Calculated properties

titanium-doped Zn2SnO4 (P4122) (Ti on 3.12% of Zn sites, 7.7 × 10²⁰ Ti atoms per cm³), q = 0 dopants repeated periodically, site bonded to 6 O, r2SCAN lattice constants of the undoped host, site point group 2 | r²SCAN (remark: not checked against measurements) | mean nearest-neighbor distance of Ti: 2.063 Å | shortest nearest-neighbor distance of Ti: 2.020 Å | longest nearest-neighbor distance of Ti: 2.144 Å | displacement of Ti from the lattice site: 0.03 Å | magnetic moment per dopant: 0.96 μB | mean nearest-neighbor distance of the replaced atom in the undoped host: 2.123 Å